First-principles data

monoclinic Zr6C3N2 (C2/m)
functional: PET-OMAD-S (machine-learned potential)
remark: without LO-TO splitting
top optical phonon: 643 cm-1

tetragonal FeMn4 (I4/m), at 12 GPa
functional: DFT-r2SCAN
density of states within about 0.4 eV of the Fermi level: 0.840 states/eV per atom
largest spin moment on one atom: 2.103 μB

monoclinic BeZnSi2Sb2P2 (C2)
functional: DFT-r2SCAN
remark: doubtful
static permittivity: 12.6

ScNi5 (F-43m)
functional: DFT-HSE06
density of states within about 0.2 eV of the Fermi level: 0.730 states/eV per atom
shear modulus (Hill average): 82.64 GPa
Young's modulus (Hill average): 213.8 GPa
elastic constant C11: 267.6 GPa
elastic constant C12: 125.3 GPa
elastic constant C44: 91.35 GPa

δ′-Ti2N (I41/amd), -1% biaxial strain in the (100) plane
functional: GFN1-xTB (tight binding)
remark: without LO-TO splitting
top optical phonon: 344 cm-1

monoclinic Ca2VO3 (C2/m)
functional: DFT-PBEsol
lattice constant a: 5.566 Å
lattice constant b: 3.270 Å
lattice constant c: 7.776 Å
density: 4.202 g/cm³
mean distance to the nearest neighbour: 2.244 Å
β of the conventional cell: 90.36 °

Be2SnSiAs4 (I-4)
functional: GW (G₀W₀@r²SCAN)
calculated smallest direct gap: 1.623 eV

HfTe2 (P63mc), -2% biaxial strain in the (0001) plane
functional: rVV10
lowest optical phonon at the zone centre (negative if imaginary): 16.58 cm⁻¹